Calculated properties

- Ru(0001) surface with a monolayer of hydrogen adsorbed at fcc hollow sites, Ga atom (in a molecule with no bond to the surface; bonded to 3 C) of intact adsorbed GaEt3, surface concentration Γ = 0.99 nm⁻²: r2SCAN ΔSCF on r2SCAN+rVV10 geometries (remark: its lab check passed, but had no case like this; its calibration, in a metal, may not carry over; a charge-transfer final state, so the main line may lie higher) BE(Ga 2p3/2) relative to the Fermi edge with single-line experimental calibration 1116.21 eV
- clean (10-10) surface of GaN, surface Ga atom (bonded to 3 N, and to C of the adsorbate; 0.1 Å below the adsorbate-free surface's top heavy atom) beside intact adsorbed acetylacetone (enol), surface concentration Γ = 1.01 nm⁻²: HSE06 ΔSCF on r2SCAN+rVV10 geometries (remark: its lab check passed, but had no case like this; its calibration, in a metal, may not carry over; at best metastable, as a reacted form is lower) BE(Ga 2p3/2) relative to E_vac of the surface prior to adsorption (single-line experimental calibration) 1122.01 eV